Task: estimate the r2SCAN+rVV10 result for a Cl atom (bonded to In; accepting 2 H bonds from O) of intact adsorbed InMe2Cl on α-cristobalite SiO2(101) with 4.9 single silanols per nm² (coverage 0.61 per nm²).
Answer: bond length d(Cl-In) 2.49 angstrom, shortest HB length r$_{HB}$ (H to acceptor, accepted from O–H) 2.14 angstrom and height relative to the topmost heavy atom of the surface before adsorption 1.7 angstrom

Q: What does r2SCAN+rVV10 give for a Cl atom (in ClHInO; bonded to In; accepting an H bond from O) of the adsorbed product of the step O-InCl2* + H2O → O-InCl(OH)* + HCl (earlier: InCl3 monomer binds at O-H and loses Cl as HCl) on amorphous InGaZnO$_4$ bearing 6.9 OH groups per square nanometer (coverage 0.86 per nm²) (remark: one small patch, and a learned potential made the glass; the surface is metastable, as it has a lower form; the product may have lower forms)?
A: The bond length d(Cl-In) is 2.37 angstrom, the r(H···A) as hydrogen-bond acceptor from O–H is 2.41 angstrom and the height relative to the topmost heavy atom of the surface before adsorption is 1.2 angstrom.

Task: estimate the r2SCAN+rVV10 result for a Cl atom (bonded to In of the surface) of the adsorbed product of the step HfCl4 → HfCl3* + Cl* on InAs(110) (clean surface) (coverage 0.64 per nm²) (remark: the product may have lower forms).
Answer: chlorine–indium bond distance to the surface 2.39 angstrom and height relative to the topmost heavy atom of the surface before adsorption 1.6 angstrom

Q: What does r2SCAN+rVV10 give for a Cl atom (bonded to In, and to Rh of the surface; one of 3 alike) of intact adsorbed InCl3 on bare Rh(111) slab (coverage 1.01 per nm²) (remark: at best metastable, as a reacted form is lower)?
A: The bond length d(Cl-In) is 2.66 angstrom, the chlorine–rhodium bond distance to the surface is 2.44 angstrom and the height relative to the topmost heavy atom of the surface before adsorption is 2.5 angstrom.